DFT results

monoclinic Mg6AgIn2 (C2/m, #12) | r2SCAN | ⟨q_Bader⟩(Mg) 1.08 e | ⟨q_Bader⟩(Ag) -1.49 e | ⟨q_Bader⟩(In) -2.49 e
tetragonal LaBiCu2O2Te2 (P4mm, #99) | r2SCAN | electron mass m* in the basal (ab) plane 0.084 m₀ | me*[001] 0.49 m₀
KSrAsO4·8H2O (I41md) | r2SCAN | elastic stiffness C11 75.0 GPa | elastic stiffness C12 32.0 GPa | elastic stiffness C13 28.2 GPa | elastic stiffness C33 51.4 GPa | elastic stiffness C44 11.3 GPa | elastic stiffness C66 17.4 GPa
orthorhombic Nb2PtAu (Cmmm, #65) | r2SCAN | hyperbolic window width 0.00 eV | average interband ε₂ between 800 and 2500 nm 42
C22H32MnN12O10 (P-1) | r2SCAN+rVV10 | DOS effective mass md* of the conduction band 18 m₀ | Nc at 300 K 1.9e+21 cm^-3 | ΔE to next CB (same spin) 0.56 eV | exchange splitting between the conduction band minima of the two spin channels 0.00 eV | hole density-of-states effective mass 9.6 m₀ | effective DOS Nv (T = 300 K) 7.4e+20 cm^-3
orthorhombic Fe6AlSi5 (Immm, #71) | r2SCAN | spectral position of the reflectivity minimum 450 nm | reflectance at the dip minimum 43 %
monoclinic V6Ga7 (Cm, #8) | r2SCAN | Bader volume averaged over V sites 12.0 Å^3 | Bader volume averaged over Ga sites 16.7 Å^3
trigonal LaAg8In3 (P3m1, #156) | r2SCAN | g(EF) 0.27 per eV per atom
tetragonal LaYMg (I4mm, #107) | r2SCAN | μ_La 0.19 Bohr magnetons | μ_Y 0.21 Bohr magnetons | μ_Mg -0.05 Bohr magnetons
monoclinic Li2ZrSnSe4 (P2/m, #10) | r2SCAN | maximum ρλ over the transport axes 411 ×10⁻¹⁶ Ω m²
monoclinic NbVCu (P21/m, #11) | r2SCAN | Drude plasma energy ħΩ_p 3.32 eV | rms Fermi velocity ⟨v_F²⟩^(1/2) 2.78 ×10⁵ m/s | ρλ 13.6 ×10⁻¹⁶ Ω m² | minimum plasma energy ħω_p 2.68 eV | ωp,max 4.27 eV | product of bulk resistivity and mean free path (ρ0λ) along the optimal axis 8.63 ×10⁻¹⁶ Ω m²
orthorhombic SbSI (Pnma, #62) | r2SCAN+rVV10 (remark: elastically unstable) | elastic stiffness C11 26.4 GPa | elastic stiffness C12 12.0 GPa | elastic stiffness C13 11.8 GPa | elastic stiffness C22 55.1 GPa | elastic stiffness C23 5.0 GPa | elastic stiffness C33 27.8 GPa
tetragonal AgInSnBr6 (P42nm, #102) | r2SCAN+rVV10 | VBM-referenced center of mass of the occupied Sn 5s partial DOS -5.07 eV | Sn 5p orbital occupancy per atom 1.4 | Br 4p orbital occupancy per atom 5.4 | VBM-referenced center of mass of the occupied Br 4p partial DOS -2.47 eV
monoclinic PdSiTe4 (C2/m, #12) | r2SCAN+rVV10 | Bader volume averaged over Pd sites 17.6 Å^3 | Bader volume averaged over Si sites 13.8 Å^3 | Bader volume averaged over Te sites 31.4 Å^3
orthorhombic TiPt3Al2 (Pmmm, #47) | r2SCAN | elastic stiffness C44 79.2 GPa | elastic stiffness C55 99.2 GPa | elastic stiffness C66 88.3 GPa
monoclinic YMnO3 (P21/m, #11) | r2SCAN+U shifted to the HSE06 gap | n at 589 nm along the indicatrix axis 14° from the crystallographic c axis 1.93 | refractive index at 589 nm in a direction 28° from the a axis 2.14 | refractive index at 589 nm for light polarized along b 2.30; vs measured: YMnO3 (hexagonal, P63cm): refractive index 4 (far infrared, 15 to 50 cm-1, far-infrared transmission)